DFT results

| Compound | Symmetry | Theory | Result |
|---|---|---|---|
| CoTiVS4 | P-1 | r²SCAN | formation energy from the elements -1.2 eV/atom |
| LiFeW3Cl12 | P2 | r2SCAN+U+rVV10 | formation energy from the elements -1.2 eV/atom |
| RbLu2TaO6 | P21 | r2SCAN+rVV10 | magnetization M 0.0 μB/atom |
| ordered YSb0.5As0.5 | Fd-3m | r2SCAN+rVV10 | atomic volume 27 Å3/atom |